Calculations on Sr₂AgBiO₆ (P2₁/c) with HSE06 yield a computed least direct gap of 2.52 eV, a computed band gap with spin-orbit coupling of 2.43 eV and a computed least direct gap with spin-orbit coupling of 2.52 eV. Calculations on Sr₃Mg₃Ga₈ (Immm) with r2SCAN yield a volume of 22.1 Å³ per atom.